DFT results

HSE06 hybrid DFT gives triclinic C16H22F4I2N2 (space group P-1) a calculated E_g of 4.73 eV.